Computed values

Compound, Space group, System, Theory, Remark, Result
amorphous In-Ga-Zn oxide (In:Ga:Zn = 1:3:6), -, "Ga atom (bonded to 4 O; 3.87 Å from the defect) at an O vacancy with one H 2.5 Å away (charge -1; as H on metal; the missing O was bonded to 1 Ga and 2 Zn; the metals nearest to the vacant site are Zn at 1.3 Å, Ga at 1.7 Å, Ga at 2.8 Å, Zn at 2.9 Å and Zn at 3.4 Å)", HSE06 on r²SCAN geometries, "such values missed their lab check; a learned potential made the glass; metals trap two of the electrons, and in HSE06 such forms are almost never as stable as charge +1; the sign means little, as η is near 1", ⁷¹Ga C_Q -17.6 MHz
amorphous SiO2 with 4.1 OH per nm², -, "band of the O-H stretch of hydrogen-bonded OH bonded to Si (one mode per cell) at the reacting site after the step O-H* + (O)2Hf(NEtMe)2* → (O)3Hf(NEtMe)* + HNEtMe (earlier: Hf(NEtMe)4 binds at O-H and loses NEtMe as HNEtMe, then the grafted group loses NEtMe as HNEtMe to another O-H), 1.5 nm² cell", r²SCAN+rVV10, "not checked against measurements; one small patch, and a learned potential made the glass; the product may have lower forms", infrared intensity per cell for polarization perpendicular to the surface 4.1 km/mol
Pt2Al3, P-3m1, "free-standing 0.85 nm thick (01-12) film, 12 atomic layers, 300 K, current along [2-1-10]", RPBE on rescaled r²SCAN geometries, not checked against measurements, ballistic conductance divided by width (Gb/W) 6.10 G₀/nm; Sharvin conductance per unit area 0.552 ×10¹⁵ S/m²; ballistic conductance per unit area relative to bulk 1.16; σ/σ_bulk (same constant τ) 0.717
"single Sn adatom on bare CoSi2(111), ending in a Si-Co-Si trilayer", -, -, RPBE, the same calculation in r2SCAN+rVV10 missed its lab check on barriers, minimum activation energy for surface diffusion by hopping 0.649 eV